DFT results

SOGGA predicts that a (1 0 0)-oriented surface of LaMgSn in I4/mmm, #139 (9.1 Å thick film) has a WF of 3.33 eV.

vdW-DF-cx predicts that ZrCu2In in Fm-3m has a near-Fermi-level density of states (DOS, window half-width ≈ 0.2 eV) of 0.336 states/eV per atom and a Fermi velocity averaged over the Fermi surface of 6.810 10⁵ m/s.

DFT (PBEsol) gives a (0001) thin film of Co3Ge2Zn2 (around 13 Å in thickness, indices relative to the ordered structure's axes, outermost Zn exchanged for Cd) an avg. NN distance rNN of 2.416 angstrom, a height difference Δz between the highest and lowest atoms of 12.12 angstrom and a substituent–host NN distance in the slab of 2.705 angstrom.

r2SCAN meta-GGA predicts that the (100) surface of TlCuF3 in I4/mcm (8.9 Å film) has an avg. NN distance rNN of 2.050 angstrom, a slab thickness between the outermost nuclei of 8.299 angstrom and a minimum nearest-neighbour distance of 1.814 angstrom.

r2SCAN meta-GGA predicts that neutral indium on the arsenic site (site 2 of 2) in ordered In0.5Ga0.5As in C222, #21 (24 atoms/cell) (remark: doubtful: the moment doesn't fit the electron count, so bands are partly filled on this k-mesh) has a net magnetic moment of the simulation cell (spin only) of 0.589 μ_B and a maximum site-projected spin moment of 0.071 μ_B.

TASK predicts that ordered Cd0.2Hg0.8S0.4Se0.6 in I-4m2, #119 (remark: doubtful: the gap is so narrow that the bands may be inverted) has a harmonic mean of the directional hole effective masses of 0.076 m_0.

MACE-MPA-0+D3(BJ) (machine-learned potential) gives AlInS3 in Cmc21, #36 an incompressibility of 51 GPa.

HSE06 hybrid DFT predicts that a (0 1 0)-oriented surface of AlAs4BGa2 in Cm, #8 (7.7 Å thick film) has a calculated Eg^dir of 1.786 eV.

DFT (PBEsol) predicts that a neutral aluminum vacancy defect (12-fold site) in Al5CoCr in P4/mmm, #123 (28 atoms/cell) has a near-Fermi-level density of states (DOS, window half-width ≈ 0.4 eV) of 0.555 states/eV per atom, a spin polarisation in the vicinity of the Fermi level of 16.48 %, a net magnetic moment of the simulation cell (spin only) of 9.129 μ_B and a maximum site-projected spin moment of 2.276 μ_B.

HSE12 gives magnesium indium selenide in I-42m, #121 a calculated band gap Eg of 2.30 eV.

optPBE-vdW predicts that Mg2NiCu in Fm-3m has a near-Fermi-level density of states (DOS, window half-width ≈ 0.2 eV) of 0.429 states/eV per atom, a Fermi velocity averaged over the Fermi surface of 7.840 10⁵ m/s, a Voigt–Reuss–Hill shear modulus of 35.07 GPa, a Young's modulus E in the Hill approximation of 91.57 GPa, an elastic tensor component C11 of 98.16 GPa and an elastic tensor component C12 of 68.53 GPa.

AM05 predicts that a (1 1 0)-oriented surface of CHf2N in P4/nmm, #129 (6.8 Å thick film) has a near-Fermi-level density of states (DOS, window half-width ≈ 0.2 eV) of 0.212 states/eV per atom.